Computed values

Q: What does r²SCAN+rVV10 give for monoclinic C1 Cl1 La1 (No. 12)?
A: The bulk elastic modulus is 33 GPa.

Task: estimate the r²SCAN result for zinc aluminate spinel (No. 227).
Answer: bulk elastic modulus 213 GPa
As measured, it has a bulk modulus of 201.7 GPa.